AuAgS4 (P2/c)
functional: HSE
mean Ag–neighbor distance (4 nearest neighbors): 2.627 angstrom

IrAsTe (P2₁/c)
functional: r2SCAN+SOC
remark: doubtful: it includes the strain energy of another functional's geometry
formation enthalpy: -0.48 eV/atom

VGaO₃ (P6₃/mmc), (101̄0) slab, 5.5-Å-thick slab
functional: GGA-PBEsol
surface formation energy: 0.87 J/m^2

Mg₃TiRh₄ (P4/mmm)
functional: r²SCAN
lattice parameter a: 4.339 angstrom
length of lattice vector c: 6.201 angstrom

Na3InCl6 (R3), Pb substituting for Na (site 3 of 3), 1 in 9
functional: SCAN
M_tot per cell: 1 Bohr magnetons
maximum local spin moment: 0.397 Bohr magnetons

Zr₄TaS₁₀ (C2/m)
functional: rVV10
D(E) averaged from about 0.4 eV below to about 0.4 eV above EF: 0.300 states/eV per atom
Voigt–Reuss–Hill shear modulus: 25.65 GPa
E_VRH: 63.65 GPa
Poisson's ratio from the Hill-averaged bulk and shear moduli: 0.241

Cu₄Si₂SeS₅ (Cm)
functional: PET-OMAD-S (machine-learned potential)
formation enthalpy: -0.46 eV/atom

CrAl (Pnma), neutral Cr vacancy defect (next to 8 Al and 6 Cr), 32 atoms per supercell
functional: mBEEF
remark: doubtful: the moment doesn't fit the electron count, so bands are partly filled on this k-mesh
M_tot per cell: 5.833 Bohr magnetons
maximum local spin moment: 3.011 Bohr magnetons

NiCu6Zn (P4/mmm), neutral Ni vacancy, 32-atom cell
functional: GGA-PBEsol
D(E) averaged from about 0.4 eV below to about 0.4 eV above EF: 0.383 states/eV per atom

Mg₁₃Co (C2/m), neutral Mg vacancy defect (site 2 of 5), Mg-rich environment, 28 atoms per supercell
functional: HSE
remark: doubtful: it includes the strain energy of another functional's geometry
energy of formation: 0.86 eV

Ca₂Pb₃As₃O₁₂Br (P6₃/m)
functional: r²SCAN
electron effective mass m*: 0.98 m₀

CaMg2Au2 (I4/mmm), In substituting for Mg, 1 in 10
functional: GGA-PBEsol
energy of substitution: 0.15 eV

Ti₃CuAl₂ (P2/m), Cu-site Co, on 1 of 4 sublattice sites
functional: LDA
remark: doubtful: it includes the strain energy of another functional's geometry
energy of substitution: -0.17 eV

Mg4YPt2 (P42/mnm), neutral Pt vacancy, 28-atom cell, from the pure elements
functional: r2SCAN+SOC
remark: doubtful: it includes the strain energy of another functional's geometry
energy of formation: 2.76 eV

PtNi2 (C2/m), (100) surface, 7.7 Å film
functional: GGA-PBEsol
E_vac − EF: 4.90 eV

Cs₂AgCuBr₃Cl₃ (Fmm2)
functional: r²SCAN
mean nearest-neighbor distance dNN(Cl): 2.340 angstrom